Compound; Symmetry; Case; Method; Remark; Mean atomic volume [Å3/atom]
tetragonal Ca2TiMnBi4; P-4m2; -; GGA-PBEsol; doubtful; 26.4
monoclinic Ir3Rh; C2/m; -; GGA-PBEsol; -; 13.9
orthorhombic BaPbSn2O6; Amm2; (001) plane strained biaxially by +0.8%; rev-vdW-DF2; -; 14.4
Fe3PtNi; P4mm; -; GGA-PBE; -; 12.7